First-principles data

[the study of doping limits (r²SCAN+rVV10, against HSE06's band edges)] CaO2 (calcium peroxide) in C2/c: p-type pinning level E_pin − E_VBM = -0.75 eV